formula & space group & case & theory & remark & resonant phonon-scattering frequency [THz] \\
\hline
3C-silicon carbide & F$\bar{4}$3m, #216 & cobalt substituting for silicon, charge state +1 & PBEsol (partly with r²SCAN force constants) + T-matrix & not checked against measurements; the defect's scattering is probably a little low; a weak resonance can come from the cell's size; from a small supercell, whose images affect the defect strongly & 6.3 \\
silicon & - & platinum at a substitutional site, charge-neutral & r²SCAN + T-matrix & not checked against measurements; rough, as its electronic state depends on the k-points; rough, as an atom is too loosely held to be harmonic & 0.75 \\
beta-Ga2O3 & C2/m & In on Ga's site, octahedral Ga site, neutral & r²SCAN + T-matrix & not checked against measurements & 3.1 \\
cubic boron arsenide & F$\bar{4}$3m, #216 & antimony substituting for boron, charge state +2 & HSE06 (partly with r²SCAN force constants) + T-matrix & not checked against measurements; from a small supercell, whose images affect the defect strongly & 3.1 \\
diamond (carbon) & - & aluminum interstitial defect, net charge: +2, unpaired electrons: 1 & PBEsol (partly with r²SCAN force constants) + T-matrix & not checked against measurements; leaves out scattering by the defect's spin or reorientation; from a small supercell, whose images affect the defect strongly & 8.9 \\
aluminum nitride & - & arsenic substituting for aluminum, q = -2, with off-site relaxation of the arsenic atom & PBEsol (partly with r²SCAN force constants) + T-matrix & not checked against measurements; the defect's scattering is probably a little low; a weak resonance can come from the cell's size; from a small supercell, whose images affect the defect strongly & 2.6 \\
β-silicon nitride & P6$_{3}$/m, #176 & arsenic substituting for nitrogen, charge-neutral, N site (Wyckoff 6h), off-center As in the optimized geometry & r²SCAN + T-matrix & not checked against measurements; this method makes the pure crystal's conductivity far too high & 3.2 \\
B3 aluminum phosphide & - & copper substituting for aluminum, charge state -2 & r²SCAN + T-matrix & not checked against measurements; the defect's scattering is probably a little low; a weak resonance can come from the cell's size & 2.9 \\
gallium nitride & - & antimony substituting for gallium, charge-neutral & HSE06 (partly with r²SCAN force constants) + T-matrix & not checked against measurements & 2.6 \\
ZnInGaO4 & R3m & N on O's site, ordered model, (3 Ga + 1 Zn)-coordinated O site, charge -1 & PBEsol (partly with r²SCAN force constants) + T-matrix & not checked against measurements; the defect's scattering is probably a little low; a weak resonance can come from the cell's size; the real, disordered material conducts heat much less well & 2.4 \\
magnesium oxide & - & sulfur substituting for oxygen, charge-neutral & r²SCAN + T-matrix & not checked against measurements & 6.9 \\
α-Al2O3 & R-3c & Zr on Al's site, charge +1 & PBEsol (partly with r²SCAN force constants) + T-matrix & not checked against measurements; the defect's scattering is probably a little low; a weak resonance can come from the cell's size & 4.1 \\